First-principles data

VOF3 in Cm by r2SCAN+rVV10 => hole effective mass at 24° from the normal to the ab plane 3.2 m_0, m$_h$* along b 7.1 m_0, m*$_h$ (5° off [10$\bar{1}$]) 28 m_0
MgGa$_2$TeSe$_3$ in P1, No. 1 by r2SCAN+rVV10 => hole effective mass at 17 degrees from the crystallographic c direction 0.32 m_0, hole mass 19° off the (010) normal 2.6 m_0, hole eff. mass (14° from bc-plane normal) 3.5 m_0
CsGaHfCl6 in P-31c by r2SCAN+rVV10 => effective hole mass parallel to the ab plane 9.5 m_0
C$_{14}$H$_{18}$O$_6$ in P$\bar{1}$, No. 2 by r2SCAN+rVV10 => hole effective mass along [100] 3.5 m_0
Li$_3$UV$_2$S$_6$ in C2/m, No. 12 by r²SCAN => m$_h$* along b 2.3 m_0, hole eff. mass (7° from bc-plane normal) 2.4 m_0, hole effective mass at 7 degrees from the crystallographic c direction 6.3 m_0
KTbTeSe in R3m, No. 160 by r2SCAN+rVV10 => effective hole mass parallel to the ab plane 0.43 m_0, effective mass of holes in the c direction 3.0 m_0
Ca6AsP2Cl3 in C2/m by r2SCAN+rVV10 => hole effective mass along [100] 1.6 m_0, m$_h$* along b 1.6 m_0, effective mass of holes along c* 3.5 m_0
CsSCN in Pnma, No. 62 by r2SCAN+rVV10 => hole effective mass along [100] 2.0 m_0, effective mass of holes in the c direction 8.2 m_0
NaLi$_2$Ba$_3$H$_9$ in P$\bar{3}$m1, No. 164 by r²SCAN => effective hole mass parallel to the ab plane 0.51 m_0, effective mass of holes in the c direction 0.52 m_0
TlSbF6 in R-3m by r²SCAN => effective hole mass parallel to the ab plane 2.7 m_0, effective mass of holes in the c direction 5.0 m_0
NaCu$_2$PaCl$_8$ in P$\bar{1}$, No. 2 by r2SCAN+rVV10 => hole mass 20° off the (010) normal 2.9 m_0, m*$_h$ (18° off [10$\bar{1}$]) 8.5 m_0
Bi$_2$Te$_2$O$_7$ in C2/m, No. 12 by r²SCAN => effective mass of holes along c* 1.1 m_0, hole effective mass along [100] 1.3 m_0, m$_h$* along b 7.6 m_0
Cr$_2$MoSiO$_6$ in P1, No. 1 by r2SCAN+U => m*$_h$ (18° off [1$\bar{1}$1]) 1.2 m_0, m*$_h$ (19° off [10$\bar{1}$]) 3.7 m_0, m*$_h$ (7° off [110]) 4.3 m_0
BaHo$_2$ZnO$_5$ in Pnma, No. 62 by r²SCAN => m$_h$* along b 0.58 m_0, hole effective mass along [100] 0.95 m_0, effective mass of holes in the c direction 11 m_0
C19H15NOS2 in P21 by r2SCAN+rVV10 => hole effective mass at 2 degrees from the crystallographic c direction 7.6 m_0, m$_h$* along b 11 m_0
K2HgF4 in Fdd2 by r²SCAN => m$_h$* along b 3.5 m_0, hole effective mass along [100] 3.9 m_0